## GaMnMoN (P3̄m1), neutral Mn-on-Ga antisite defect, 32-atom supercell
PBEsol results
mean density of states in a window of roughly ±0.4 eV centred on EF: 0.654 states/eV per atom
spin polarisation near the Fermi level: -20.13 %
net spin magnetization integrated over the cell: 17.48 Bohr magnetons
largest single-site spin moment (m_max): 3.242 Bohr magnetons

## Al₁₆Ni₇Ti₆ (Fm3̄m), neutral Ni-on-Al antisite defect (12-fold site), 29-atom supercell
r2SCAN results
mean density of states in a window of roughly ±0.4 eV centred on EF: 0.430 states/eV per atom

## InSnBr3 (R3c), (11-20) surface, 4.0 Å film
HISS results
electron affinity χ: 2.54 eV

## argyrodite Li₆PO₅Br, neutral vacancy on the P sublattice, 52-atom supercell
TASK results
calculated maximum bandgap in the neighbourhood of the Fermi energy: 5.803 eV
calculated electronic gap between occupied and empty levels: 0.000 eV